Task: estimate the B3PW91 result for InAl3AsSb3 (R3m).
Answer: volume 29.3 Å³/atom

Q: What does DFT (r2SCAN) give for Hf2As3S (P4mm)?
A: The phonon-limited resistivity at 300 K is 19.2 μΩ cm.

Task: estimate the DFT (r2SCAN) result for Ag<sub>2</sub>AuZn<sub>3</sub> (R-3m).
Answer: density of states within about 0.2 eV of the Fermi level 0.280 states/eV per atom, Drude plasma energy (mean over directions) 7.278 eV, Drude plasma energy (in the basal plane) 7.233 eV, resistivity times mean free path, ρλ (mean over directions) 10.29 10⁻¹⁶ Ω m², resistivity times mean free path, ρλ (in the basal plane) 10.20 10⁻¹⁶ Ω m² and resistivity times mean free path, ρλ (along c) 10.50 10⁻¹⁶ Ω m²

Task: estimate the DFT-LDA result for VRuCoSi<sub>3</sub> (R3m) (at a pressure of 3 GPa).
Answer: volume 13.5 Å³/atom

Task: estimate the DFT (r2SCAN) result for HfMo<sub>2</sub>Si<sub>2</sub>C<sub>5</sub> (P3m1) (using the TiMo<sub>2</sub>Si<sub>2</sub>C<sub>5</sub> cell parameters) (remark: without LO-TO splitting).
Answer: highest zone-center phonon frequency 840 cm-1

Task: estimate the DFT-LDA result for Ba<sub>2</sub>Ga<sub>2</sub>Al<sub>2</sub>Se<sub>5</sub>S<sub>3</sub> (P1) (remark: doubtful: it includes the strain energy of another functional's geometry).
Answer: energy of mixing from BaGaAlS4 and BaGaAlSe4 in the P4/nbm structure 5.252 meV/atom

Task: estimate the DFT (r2SCAN) result for HfIrSi2 (Pmn21).
Answer: electron-phonon coupling constant λ 0.815 and electrons' mean free path at 300 K 2.508 nm

Q: What does DFT (PBEsol) give for Pb<sub>6</sub>S<sub>5</sub>Se (C2/m) (remark: without LO-TO splitting)?
A: The highest zone-center phonon frequency is 220 cm-1.

Task: estimate the DFT (r2SCAN) result for AuIn2 (Fm-3m).
Answer: formation energy -0.31 eV/atom
Experiment gives it a formation enthalpy of -18 kcal/mol (298.15 K).

Task: estimate the hybrid DFT (HSE06) result for Rb<sub>2</sub>AuCl (Cmcm) (uniaxial strain ε = -2.4% along [010]).
Answer: theoretical band gap 0.79 eV

Task: estimate the HISS result for sodium nickel chloride (NaNiCl3) (#148).
Answer: net magnetic moment 0.40 μB/atom

Task: estimate the evGW0@r2SCAN result for BiSb<sub>3</sub>S<sub>4</sub>TeSe (Cm).
Answer: theoretical band gap 0.93 eV

Task: estimate the DFT (PBEsol) result for CdPtSn (F-43m).
Answer: lowest optical phonon at the zone centre (negative if imaginary) 135.6 cm⁻¹, electron-phonon coupling constant λ 0.369 and electrons' mean free path at 300 K 13.28 nm

Q: What does hybrid DFT (HSE06) give for Cd5HgTe6 (P31m)?
A: The theoretical smallest direct gap is 1.257 eV.

Task: estimate the optB86b-vdW result for MgZr<sub>2</sub>C (R3m) (using the MgTi<sub>2</sub>C cell parameters).
Answer: density of states within about 0.2 eV of the Fermi level 0.732 states/eV per atom and mean Fermi velocity 2.836 10⁵ m/s

Task: estimate the GW (G₀W₀@r2SCAN) result for InAlN2 (P3m1) (-1% biaxial strain in the (11-20) plane).
Answer: theoretical band gap 2.23 eV
Experiment gives Al0.5In0.5N (alloy, wurtzite, P63mc) an optical gap of 2.56 eV (film, sputtered on sapphire, degenerate n-type 10^20-10^21 cm-3, Burstein-Moss shifted).

Q: What does DFT (PBEsol) give for Ba<sub>2</sub>Ag<sub>5</sub>LaSe<sub>5</sub>S (Cm)?
A: The shear modulus (Hill average) is 21.01 GPa, the Young's modulus (Hill average) is 55.71 GPa, the Poisson's ratio (Hill average) is 0.326, the longitudinal speed of sound in a polycrystal is 3.509 km/s and the transverse speed of sound in a polycrystal is 1.785 km/s.

Q: What does QSGW give for MgCN<sub>2</sub> (R-3m) ([11-20]–[1-100] shear strain: +2.25%)?
A: The theoretical band gap is 7.11 eV.

Task: estimate the DFT (PBEsol) result for BaAsH (R3m).
Answer: elastic Debye temperature 219.5 K

Q: What does hybrid DFT (HSE06) give for Sc<sub>2</sub>AlN<sub>3</sub> (I4/mmm) (at a pressure of 3 GPa)?
A: The theoretical band gap is 1.28 eV.

Task: estimate the rVV10 result for HfV<sub>2</sub>S<sub>2</sub>Se<sub>4</sub> (P3m1).
Answer: density of states within about 0.2 eV of the Fermi level 0.454 states/eV per atom, spin polarisation near the Fermi level 77.95 %, shear modulus (Hill average) 21.65 GPa, Young's modulus (Hill average) 55.01 GPa, elastic constant C11 103.9 GPa and elastic constant C12 35.08 GPa

Q: What does hybrid DFT (HSE06) give for YZr5Al4 (P4/mmm)?
A: The theoretical band gap is 0.00 eV.

Task: estimate the DFT (r2SCAN) result for NiAu<sub>2</sub>Zn<sub>3</sub> (P4/mmm).
Answer: theoretical band gap 0.00 eV

Q: What does hybrid DFT (HSE06) give for Al<sub>3</sub>BP<sub>3</sub>Sb (P3m1) (at a pressure of 2 GPa) (remark: without LO-TO splitting)?
A: The highest zone-center phonon frequency is 605 cm-1.